compound  space group  system  method  remark  result
Ga<sub>3</sub>AsSb<sub>2</sub>  Imm2  -  DFT (LDA)  -  volume 25.8 Å³/atom
La-Nd-Rh-Pt compound LaNdRh<sub>4</sub>Pt<sub>6</sub>  Immm  -  DFT-HSE06  -  density of states within about 0.4 eV of the Fermi level 0.521 states/eV per atom; spin polarisation near the Fermi level 0.45 %; largest spin moment on one atom 1.009 μB
Li<sub>2</sub>InGaTe<sub>4</sub> (lithium indium gallium telluride)  I-4  -  DFT-r2SCAN  -  volume 31.7 Å³/atom
NaIrTe<sub>2</sub> (sodium iridium telluride)  R3m  -  DFT-PBEsol  -  bulk modulus 48 GPa
InGa<sub>3</sub>Se<sub>4</sub>I<sub>4</sub>  P1  -  rVV10  -  hole mass (harmonic mean over directions) 0.431 m_e; shear modulus (Hill average) 8.22 GPa; Young's modulus (Hill average) 21.42 GPa; highest zone-centre vibration of the computed cell 250.5 cm⁻¹; energy of mixing from GaSeI and InSeI in the C2/m structure 4.454 meV/atom; Poisson's ratio (Hill average) 0.302
Au<sub>3</sub>NbSeS<sub>2</sub>Te  Cm  -  WC  doubtful: it includes the strain energy of another functional's geometry  energy of mixing from Au3NbSe3Te and Au3NbS3Te in the R3m structure -1.847 meV/atom
bcc Ta  -  uniaxial ε_[001] = +2%, ε<sub>⊥</sub> = 0  LAK  -  resistivity times mean free path, ρλ (in the basal plane) 4.895 10⁻¹⁶ Ω m²; resistivity times mean free path, ρλ (along c) 5.179 10⁻¹⁶ Ω m²; energy relative to the unstrained cell 5.659 meV/atom; uniaxial stress, positive in tension 4.878 GPa
MnO (manganese oxide)  P6<sub>3</sub>mc  lattice parameters set to CdO values  SevenNet-0 (machine-learned potential)  -  lowest optical phonon at the zone centre (negative if imaginary) 96.01 cm⁻¹
V-Zn compound VZn<sub>3</sub>  Fmmm  -  DFT-r2SCAN  -  density of states within about 0.4 eV of the Fermi level 0.477 states/eV per atom; spin polarisation near the Fermi level 51.94 %; highest zone-centre vibration of the computed cell 254.4 cm⁻¹; largest spin moment on one atom 2.327 μB
B20 CoSi  -  uniaxial strain ∥ [110]: +1.2%  GFN1-xTB (tight binding)  -  lowest optical phonon at the zone centre (negative if imaginary) 164.0 cm⁻¹
Fe-Pd-Al compound Fe<sub>2</sub>Pd<sub>2</sub>Al  R-3m  -  DFT-r2SCAN  -  net moment 1.24 μB/atom
Y-Cu-Al compound Y<sub>2</sub>CuAl  Fm-3m  -  DFT-HSE06  -  density of states within about 0.2 eV of the Fermi level 0.517 states/eV per atom; mean Fermi velocity 3.927 10⁵ m/s
Sr<sub>2</sub>AsCl  R-3m  +2% (0001) biaxial strain  DFT-r2SCAN  -  energy relative to the unstrained cell 5.211 meV/atom; mean in-plane stress, positive in tension 1.304 GPa
ZnPI  Cmcm  -  HSE06+D3(BJ)  -  volume 26.0 Å³/atom
Pb<sub>2</sub>CGe  Fmm2  -  BEEF-vdW  -  volume 29.3 Å³/atom
Rb3TlCl4  I4/mmm  -1.5% biaxial strain in the (100) plane  DFT-PBEsol  -  energy relative to the unstrained cell 2.382 meV/atom; mean in-plane stress, positive in tension -0.784 GPa
chalcopyrite CuGaSe<sub>2</sub>  I-42d  +1% biaxial strain parallel to (100), zero out-of-plane strain  DFT-PBEsol  -  lowest optical phonon at the zone centre (negative if imaginary) 65.40 cm⁻¹
MgYRh4  F-43m  -  optB88-vdW  doubtful: it includes the strain energy of another functional's geometry  energy of formation -0.57 eV/atom
Zn2ZrO4  Imma  -  r2SCAN+D3(BJ)  -  volume 11.7 Å³/atom
MnHfBr<sub>6</sub> (manganese hafnium bromide)  R-3  -  r2SCAN+rVV10  -  energy of formation -1.64 eV/atom
K<sub>2</sub>MgZnF<sub>6</sub> (potassium magnesium zinc fluoride)  Fm-3m  -  DFT-PBEsol  -  mean electron mass 0.51 m_e
Li<sub>2</sub>TlAsBr<sub>6</sub>  R-3  lattice parameters set to Li<sub>2</sub>TlSbBr<sub>6</sub> values  DFT-HSE06  -  calculated band gap 3.32 eV
Hf-Nb-Ru compound Hf<sub>3</sub>Nb<sub>5</sub>Ru<sub>4</sub>  I4/mmm  uniaxial strain ∥ [001]: +1%  DFT-r2SCAN  -  volume 17.3 Å³/atom
Al<sub>4</sub>TiO<sub>8</sub> (aluminum titanium oxide)  C2/m  -  SevenNet-0 (machine-learned potential)  -  bulk modulus 164 GPa